MnNi3Sn8 intermetallic (space group P422, #89) was studied in BEEF-vdW (remark: doubtful: it includes the strain energy of another functional's geometry), where its energy of mixing from NiSn2 and MnSn2 in the I4/mcm structure equals 7.724 meV/atom.